Hf6CrSnPb [P-6] / vdW-DF-cx (remark: doubtful: it includes the strain energy of another functional's geometry) / mixing energy relative to Hf6CrSn2 and Hf6CrPb2 in the P-62m structure: -0.345 meV per atom